r²SCAN run on amorphous In-Ga oxide (In:Ga = 1:5), O atom (neighbours Ga at 1.86 Å (which has 4 O), In at 2.12 Å (5 O), In at 2.28 Å (6 O), In at 2.56 Å (6 O); 2.75 Å from the defect) at an O vacancy (charge +1; the missing O was bonded to 2 In and 2 Ga; nearest metals Ga at 2.1 Å, In at 2.2 Å, In at 2.2 Å, Ga at 2.6 Å and Ga at 3.1 Å) (remark: not checked against measurements; a learned potential made the glass; this form is never the stable one in HSE06) finished: isotropic component of the ¹⁷O hyperfine tensor = -81.9 MHz, principal ¹⁷O HFCC (smallest in magnitude) = -74.0 MHz, ¹⁷O HFC tensor principal value of intermediate magnitude = -74.2 MHz, ¹⁷O hyperfine principal value (largest in magnitude) = -97.5 MHz
HSE06 on r²SCAN geometries run on amorphous Ga-Zn oxide (Ga:Zn = 5:1), O atom (neighbours Ga at 1.82 Å (which has 4 O), Ga at 1.97 Å (6 O), Ga at 2.01 Å (4 O); 2.64 Å from the defect) at an O vacancy (charge +1; the missing O was bonded to 3 Ga; nearest metals Ga at 1.9 Å, Ga at 2.1 Å, Ga at 2.2 Å, Zn at 2.9 Å and Ga at 3.0 Å) (remark: not checked against measurements; a learned potential made the glass; it may ionize in a larger cell; this form is never the stable one in HSE06) finished: isotropic component of the ¹⁷O hyperfine tensor = -94.0 MHz, principal ¹⁷O HFCC (smallest in magnitude) = -85.0 MHz, ¹⁷O HFC tensor principal value of intermediate magnitude = -85.0 MHz, ¹⁷O hyperfine principal value (largest in magnitude) = -112 MHz
HSE06 on r²SCAN geometries run on amorphous In-Zn-O with In:Zn = 5:1, O atom (neighbours In at 2.03 Å (which has 4 O), In at 2.15 Å (5 O), In at 2.26 Å (6 O); 2.08 Å from the defect) at an O vacancy holding one H (charge 0; as H on metal; the missing O was bonded to 3 In and 1 Zn; nearest metals Zn at 2.1 Å, In at 2.1 Å, In at 2.2 Å, In at 2.4 Å and In at 3.4 Å) (remark: not checked against measurements; a learned potential made the glass; it may ionize in a larger cell; this form is never the stable one in HSE06) finished: isotropic component of the ¹⁷O hyperfine tensor = -38.8 MHz, principal ¹⁷O HFCC (smallest in magnitude) = -25.1 MHz, ¹⁷O HFC tensor principal value of intermediate magnitude = -25.4 MHz, ¹⁷O hyperfine principal value (largest in magnitude) = -65.8 MHz
r²SCAN run on amorphous Ga-Zn-O with Ga:Zn = 1:1, O atom (neighbours Ga at 1.87 Å (which has 4 O), Ga at 1.89 Å (3 O), Zn at 1.94 Å (4 O); 3.09 Å from the defect) at an O vacancy (charge +1; the missing O was bonded to 2 Ga and 1 Zn; nearest metals Ga at 1.8 Å, Zn at 2.5 Å, Ga at 2.7 Å, Zn at 3.6 Å and Ga at 3.7 Å) (remark: not checked against measurements; a learned potential made the glass; this form is never the stable one in HSE06) finished: isotropic component of the ¹⁷O hyperfine tensor = -74.2 MHz, principal ¹⁷O HFCC (smallest in magnitude) = -65.0 MHz, ¹⁷O HFC tensor principal value of intermediate magnitude = -65.2 MHz, ¹⁷O hyperfine principal value (largest in magnitude) = -92.5 MHz
r²SCAN run on non-crystalline InGaZnO4, O atom (neighbours Ga at 1.88 Å (which has 4 O), Ga at 1.96 Å (4 O), In at 2.16 Å (6 O), In at 2.44 Å (4 O); 4.36 Å from the defect) at an O vacancy holding one H (charge 0; as H on metal; the missing O was bonded to 1 Ga and 2 Zn; nearest metals Ga at 1.7 Å, Zn at 2.1 Å, In at 2.6 Å, Zn at 3.0 Å and Zn at 3.4 Å) (remark: not checked against measurements; a learned potential made the glass; this form is never the stable one in HSE06) finished: isotropic component of the ¹⁷O hyperfine tensor = -86.0 MHz, principal ¹⁷O HFCC (smallest in magnitude) = -76.0 MHz, ¹⁷O HFC tensor principal value of intermediate magnitude = -76.0 MHz, ¹⁷O hyperfine principal value (largest in magnitude) = -107 MHz
LAK on r²SCAN geometries run on a-InGaZnO (In:Ga:Zn = 3:2:1), O atom (neighbours Zn at 2.02 Å (which has 4 O), In at 2.20 Å (5 O), In at 2.26 Å (4 O), In at 2.28 Å (6 O); 2.2 Å from the defect) at an O vacancy (charge +1; the missing O was bonded to 3 In and 1 Ga; nearest metals In at 1.6 Å, Ga at 2.0 Å, In at 2.5 Å, In at 2.7 Å and Zn at 3.3 Å) (remark: not checked against measurements; a learned potential made the glass; it may ionize in a larger cell; this form is never the stable one in HSE06) finished: isotropic component of the ¹⁷O hyperfine tensor = -92.0 MHz, principal ¹⁷O HFCC (smallest in magnitude) = -89.0 MHz, ¹⁷O HFC tensor principal value of intermediate magnitude = -89.0 MHz, ¹⁷O hyperfine principal value (largest in magnitude) = -99.0 MHz
LAK on r²SCAN geometries run on amorphous Ga-Zn oxide (Ga:Zn = 1:5), O atom (neighbours Ga at 1.85 Å (which has 4 O), Ga at 1.89 Å (4 O), Ga at 1.97 Å (3 O); 3.5 Å from the defect) at an O vacancy holding one H (charge 0; as H on metal; the missing O was bonded to 1 Ga and 3 Zn; nearest metals Ga at 1.6 Å, Zn at 2.0 Å, Zn at 2.1 Å, Zn at 2.8 Å and Ga at 3.2 Å) (remark: not checked against measurements; a learned potential made the glass; this form is never the stable one in HSE06) finished: isotropic component of the ¹⁷O hyperfine tensor = -57.0 MHz, principal ¹⁷O HFCC (smallest in magnitude) = -49.9 MHz, ¹⁷O HFC tensor principal value of intermediate magnitude = -50.0 MHz, ¹⁷O hyperfine principal value (largest in magnitude) = -71.1 MHz
LAK on r²SCAN geometries run on amorphous In-Ga-Zn oxide (In:Ga:Zn = 1:3:2), O atom (neighbours Ga at 1.81 Å (which has 4 O), Ga at 1.81 Å (3 O), Zn at 1.97 Å (4 O); 3.06 Å from the defect) at an O vacancy holding one H (charge 0; as H on metal; the missing O was bonded to 2 Ga and 1 Zn; nearest metals Ga at 1.8 Å, Ga at 1.9 Å, Zn at 2.6 Å, Ga at 3.5 Å and Zn at 3.6 Å) (remark: not checked against measurements; a learned potential made the glass; this form is never the stable one in HSE06) finished: isotropic component of the ¹⁷O hyperfine tensor = -72.8 MHz, principal ¹⁷O HFCC (smallest in magnitude) = -60.5 MHz, ¹⁷O HFC tensor principal value of intermediate magnitude = -60.8 MHz, ¹⁷O hyperfine principal value (largest in magnitude) = -97.1 MHz